DFT results

cubic CoMn2Zn in F-43m, no. 216 by r²SCAN (remark: doubtful: it includes the strain energy of another functional's geometry) -> E_f 0.1 eV per atom